First-principles data

Calculations on ordered Sn0.5Si0.5C4 [P1] (P1 atomic arrangement with 80% mixed pairs) with PET-OMat-S (machine-learned potential) yield a bulk modulus of 253 GPa. With CHGNet 0.3.0 (machine-learned potential), we obtain for vanadium tantalum niobium oxide (VTa2NbO8) [Cmmm] a bulk modulus of 160 GPa. Calculations on lithium strontium tantalum oxide (LiSr3TaO6) [R-3c] with PBE yield a bulk modulus of 91 GPa. When W (Im-3m) is measured, the bulk modulus is 323.2 GPa (298 K, isothermal). Calculations on α-W with PBEsol yield a bulk modulus of 327 GPa. As measured, Cr (Im-3m) has a bulk modulus of 160 GPa (298 K). With r2SCAN, we obtain for bcc Cr a bulk modulus of 279 GPa. With PBEsol, we obtain for spinel Sc2ZnO4 a bulk modulus of 162 GPa. With SevenNet-l3i5 (machine-learned potential), we obtain for PbSn3SeS3 [Imma] a bulk modulus of 53 GPa. With MACE-MPA-0 (machine-learned potential), we obtain for CoPt2Ni [Pmm2] a bulk modulus of 231 GPa. Calculations on GaIn2Sb2As [Imm2] with MACE-MPA-0 (machine-learned potential) yield a bulk modulus of 44 GPa. In the lab, AlN (P63mc) shows a bulk modulus of 201 GPa (ceramic, hot pressed, 1% porosity). With PBE+D3(BJ), we obtain for AlN [F-43m] a bulk modulus of 195 GPa. With LDA, we obtain for In2NAs [P-4m2] a bulk modulus of 88 GPa. When Na (Im-3m) is measured, the bulk modulus is 6.2 GPa (298 K, isothermal). Calculations on Na [Im-3m] with PBE yield a bulk modulus of 8 GPa.